First-principles data

compound	symmetry	system	method	result
monoclinic Zn2BeH2F4	No. 5	-	HSE06+D3	calculated band gap 6.07 eV
orthorhombic ZrNBr (zirconium nitride bromide)	No. 59	-	r2SCAN+D4	effective mass of electrons 0.53 m_0
tetragonal AgNbMoO6	No. 113	gap: HSE06, wavelength: 589, thickness: 500	r2SCAN with independent particles and HSE06's gap, at 589 nm	real part of the refractive index at 589 nm (provided the direct gap exceeds the photon energy) 2.53; Δn at 589 nm (for hν < direct Eg) 0.088
Ti2TaPd	P4/mmm	-	DFT-r2SCAN	density 9.70 g/cm³; E_coh 5.67 eV/atom; D(EF) 0.813 per eV per atom